Simulation summary

formula & symmetry & system & theory & result \\
\hline
Sn$_2$AuPd$_3$Sb$_6$ & R$\bar{3}$ & - & GGA-PBEsol & mean density of states in a window of roughly ±0.4 eV centred on E$_F$ 0.454 states/eV per atom \\
SiGe$_3$S$_4$Se$_4$ & P1 & - & rev-vdW-DF2 & excess enthalpy over a mechanical mixture of P21/c SiSSe and P21/c GeSSe 0.486 meV atom⁻¹ \\
RhBaSbO$_6$ & P312 & $\mathrm{Os_{Rh}}$ defect, 1 in every 6 substituted & r²SCAN & net magnetic moment of the simulation cell (spin only) 9 μB; maximum site-projected spin moment 0.963 μB \\
paramontroseite vanadium dioxide(100) surface & Pnma & slab thickness = 4.6 Å & r²SCAN & net spin moment 0.33 μB/atom \\